Calculated properties

ErTlSe$_{2}$ [R$\bar{3}$m] | r2SCAN+rVV10 | highest lattice vibrational frequency 201 cm⁻¹ | highest Γ-point LO phonon wavenumber 201 cm⁻¹ | average phonon frequency 103 cm⁻¹ | Debye characteristic temperature from the first moment of the phonon spectrum 197 K | largest gap in the phonon spectrum 7 cm⁻¹ | zero-point vibrational energy (ZPVE) 19.1 meV/atom
RbSm3F10 [Fm-3m] | r2SCAN | highest lattice vibrational frequency 529 cm⁻¹ | highest Γ-point LO phonon wavenumber 529 cm⁻¹ | average phonon frequency 233 cm⁻¹ | Debye characteristic temperature from the first moment of the phonon spectrum 447 K | largest gap in the phonon spectrum 67 cm⁻¹ | zero-point vibrational energy (ZPVE) 43.3 meV/atom
CoSnS [P21/c] | r2SCAN | highest lattice vibrational frequency 412 cm⁻¹ | average phonon frequency 227 cm⁻¹ | Debye characteristic temperature from the first moment of the phonon spectrum 435 K | largest gap in the phonon spectrum 26 cm⁻¹ | zero-point vibrational energy (ZPVE) 42.2 meV/atom | specific heat at constant volume at 298 K 0.319 J/g·K
Ag$_{3}$P$_{11}$ [Cm] | r2SCAN | highest lattice vibrational frequency 485 cm⁻¹ | average phonon frequency 256 cm⁻¹ | Debye characteristic temperature from the first moment of the phonon spectrum 492 K | largest gap in the phonon spectrum 31 cm⁻¹ | zero-point vibrational energy (ZPVE) 47.7 meV/atom | specific heat at constant volume at 298 K 0.451 J/g·K
Zn3WN4 [I-42m] | r2SCAN | highest lattice vibrational frequency 890 cm⁻¹ | average phonon frequency 368 cm⁻¹ | Debye characteristic temperature from the first moment of the phonon spectrum 705 K | largest gap in the phonon spectrum 148 cm⁻¹ | zero-point vibrational energy (ZPVE) 68.4 meV/atom | specific heat at constant volume at 298 K 0.343 J/g·K
yttrium oxide hydroxide [P2$_{1}$/m] | r2SCAN | highest lattice vibrational frequency 3813 cm⁻¹ | highest Γ-point LO phonon wavenumber 3813 cm⁻¹ | average phonon frequency 644 cm⁻¹ | Debye characteristic temperature from the first moment of the phonon spectrum 1235 K | largest gap in the phonon spectrum 2973 cm⁻¹ | zero-point vibrational energy (ZPVE) 119.8 meV/atom
HfV2O6 [C2/m] | r2SCAN+U | highest lattice vibrational frequency 1043 cm⁻¹ | highest Γ-point LO phonon wavenumber 1029 cm⁻¹ | average phonon frequency 393 cm⁻¹ | Debye characteristic temperature from the first moment of the phonon spectrum 754 K | largest gap in the phonon spectrum 61 cm⁻¹ | zero-point vibrational energy (ZPVE) 73.1 meV/atom
RuNiCa$_{2}$O$_{6}$ [C2/m] | r2SCAN+U (remark: has imaginary modes; may be too low, without LO-TO splitting) | highest lattice vibrational frequency 707 cm⁻¹
Mg3HgS4 [P-43m] | r2SCAN | highest lattice vibrational frequency 406 cm⁻¹ | highest Γ-point LO phonon wavenumber 406 cm⁻¹ | average phonon frequency 223 cm⁻¹ | Debye characteristic temperature from the first moment of the phonon spectrum 428 K | largest gap in the phonon spectrum 19 cm⁻¹ | zero-point vibrational energy (ZPVE) 41.5 meV/atom
silver chromium dioxide [P2/c] | r2SCAN+U | highest lattice vibrational frequency 684 cm⁻¹ | highest Γ-point LO phonon wavenumber 684 cm⁻¹ | average phonon frequency 353 cm⁻¹ | Debye characteristic temperature from the first moment of the phonon spectrum 678 K | largest gap in the phonon spectrum 8 cm⁻¹ | zero-point vibrational energy (ZPVE) 65.7 meV/atom
CoAs2 [P21/c] | r2SCAN (remark: may be too low, without LO-TO splitting) | highest lattice vibrational frequency 329 cm⁻¹
SnTiO$_{4}$ [I4$_{1}$md] | r2SCAN | highest lattice vibrational frequency 788 cm⁻¹ | average phonon frequency 379 cm⁻¹ | Debye characteristic temperature from the first moment of the phonon spectrum 728 K | largest gap in the phonon spectrum 25 cm⁻¹ | zero-point vibrational energy (ZPVE) 70.5 meV/atom | specific heat at constant volume at 298 K 0.484 J/g·K